Within PET-OMAD-S+D3(BJ) (machine-learned potential), WMo3S8 [P-6m2] (-1.5% uniaxial strain along [11-20]) is found to have a V/N of 16.2 Å³/atom.